First-principles data

At the SCAN level, Al3GaPNAs2 (space group Amm2) (remark: doubtful: it includes the strain energy of another functional's geometry) shows an E_mix (ref. Al3GaN2As2 and Al3GaP2As2, both Amm2) of 89.72 meV/atom.